Simulation summary

SrMg4Pd2 [P42/mnm], neutral Pd vacancy, 28-atom cell, from the pure elements by SG4 (remark: doubtful: it includes the strain energy of another functional's geometry) -> formation energy 1.6 eV
NbRu3Co2Al4 [P4mm], neutral Al vacancy (site 3 of 4), 40-atom cell, from the pure elements by r²SCAN+rVV10 -> formation energy 3.8 eV